crystal	space group	functional	remark	electron effective mass [m_e]
K2O	Pnma	PBEsol	-	0.38
ordered In0.5Al0.25Ga0.25S	#5	TASK	-	0.23
Lu4SrBa2O9	#146	r2SCAN+D3(BJ)	-	0.46
SnCs2H6	#164	PBEsol	-	0.37
ordered Ba2Sn0.5Ge0.5Se0.5S3.5	#1	vdW-DF3-opt1	-	0.45
CuMoFr2I6	#225	EV93	not the ground state	0.28
ordered Mg0.4Cd0.6Se0.2S0.8	#8	SCAN+rVV10	-	0.20
Zn7SeTe6	#160	r²SCAN	-	0.16
ZnLiKTe2	#156	optB86b-vdW	-	0.13
Cs2KOI	P4/mmm	r2SCAN+D4	-	0.41
NbYO4	#12	LDA	-	1.14
MgGeN2	#156	LDA	doubtful: the gap is so narrow that the bands may be inverted	0.12
ordered Rb0.5K0.5SbF4	#5	r²SCAN	-	1.43
Ba3O2Se	#164	r²SCAN	-	0.49
LaYV2O8	I-4m2	PBEsol	-	1.14
ScK2SbTeS3	#6	HLE17	doubtful	0.58